First-principles data

Si-substituted InSb (F-43m, 1.56% Si occupancy on the In site, 2.3×10²⁰ cm⁻³) (periodically arranged neutral impurities, cell dimensions from r2SCAN+rVV10 for the undoped crystal, no spin-orbit interaction) was studied in TASK on r²SCAN geometries (remark: the same calculation in HSE06 missed its lab check; the sampled k-points may miss some valleys), where its absorption-edge upshift ΔE (undoped host + jellium, same electron concentration n) equals 0.956 eV, its conductivity effective mass of the undoped host with an equal electron concentration in jellium equals 0.175 mₑ and its bare plasma frequency ω_p of the dopant-free host with equally many electrons in jellium equals 1.33 eV.

Cl-substituted ZnSe (F-43m, 3.12% Cl occupancy on the Se site, 6.9×10²⁰ cm⁻³) (without spin-orbit coupling, periodic arrangement of neutral dopant atoms, undoped bulk r2SCAN cell dimensions) was studied in LAK on r²SCAN geometries (remark: the same calculation in HSE06 missed its lab check; the sampled k-points may miss some valleys), where its absorption-edge upshift ΔE (undoped host + jellium, same electron concentration n) equals 1.192 eV, its conductivity effective mass of the undoped host with an equal electron concentration in jellium equals 0.400 mₑ and its bare plasma frequency ω_p of the dopant-free host with equally many electrons in jellium equals 1.54 eV.